Computed values

Task: estimate the r²SCAN result for the As-As pair (As_N–As_N) in wurtzite GaN (charge 0).
Answer: Bader charge of Ga (mean over 2 atoms 3.7 Å from the defect's centre) 1.40 e and Bader charge of N (mean over 5 atoms 4.3 Å from the defect's centre) -1.61 e